tetragonal CdLi2SiTe4 [I-42m] by PET-MAD-S 1.6 (machine-learned potential) → formation energy -0.65 eV per atom
Al2Si2O7 [Fd-3m] by optB88-vdW (remark: doubtful: it includes the strain energy of another functional's geometry) → formation energy -2.83 eV per atom [expt.: Al2Si2O7 (metakaolinite): formation enthalpy -792.7 kcal/mol (298 K)]
tetragonal RhCu4 [I4/m] by DFT (PBEsol) → formation energy 0.04 eV per atom
hexagonal Ir2Si [P-62m] by DFT-LDA (remark: doubtful: it includes the strain energy of another functional's geometry) → formation energy -0.35 eV per atom
tetragonal ordered Hf0.5Zr0.5GeAs [P4mm] by OFR2 → formation energy -0.76 eV per atom
Rh5Zn4Al [P4/mmm] by PET-OMAD-S (machine-learned potential) → formation energy -0.55 eV per atom
monoclinic W3NbS4Te4 [Pm] by rev-vdW-DF2 → formation energy -0.55 eV per atom
orthorhombic Ag2SbGaTe4 [Aem2] by hybrid DFT (HSE06) (remark: doubtful: it includes the strain energy of another functional's geometry) → formation energy -0.16 eV per atom
tetragonal Ru2CaBGe2 [P4/mmm] by DFT (PBEsol) → formation energy -0.47 eV per atom
monoclinic Al4ScY3O12 [Pm] by DFT-LDA (remark: doubtful: it includes the strain energy of another functional's geometry) → formation energy -3.70 eV per atom
tetragonal ordered Zn0.5Cd1.5TaPd9 [I4mm] by PET-OMAD-S (machine-learned potential) → formation energy -0.41 eV per atom
orthorhombic Cu2Pt3Ti [Cmmm] by DFT (r2SCAN) → formation energy -0.62 eV per atom
Hg5S3SeTe [R3m] by optB88-vdW (remark: doubtful: it includes the strain energy of another functional's geometry) → formation energy -0.30 eV per atom
CrS [P63/mmc] by MACE-MPA-0 (machine-learned potential) (remark: not the ground state) → formation energy -0.47 eV per atom [expt.: CrS (monoclinic, C2/c): formation enthalpy -155.6 kJ/mol, or -0.8063 eV/atom (298 K)]
YCrGa5 [P4/mmm], spins ferromagnetic by DFT (r2SCAN) → formation energy -0.36 eV per atom
monoclinic ordered In0.625Ga0.375P [C2/m] by SevenNet-0 (machine-learned potential) → formation energy -0.07 eV per atom